Computed values

r²SCAN+rVV10 run on (101) surface of α-cristobalite SiO2 with 4.9 Q³ silanols/nm², band of the Si-O stretch of OH bonded to Mg and Si (one mode per cell) at the reacting site after the step O-SiMe3* + MgCp2 → O-Mg(C5H5)* + Si(C5H5)Me3 (earlier: SiMe3(NMe2) binds at O-H and loses NMe2 as HNMe2), simulation cell of 1.6 nm² (remark: the product may have lower forms) finished: average interatomic distance in the bonds that stretch = 1.667 Å, Cartesian interatomic force constant along the bond = 20.6 eV/Å²